| Compound | Case | Theory | Remark | Mixing energy relative to isostructural GaSe and AlSe sheets [meV/atom] |
|---|---|---|---|---|
| Ga5AlSe6 | two-dimensional crystal | PBE+D3 | doubtful: it includes the strain energy of another functional's geometry | -4.711 |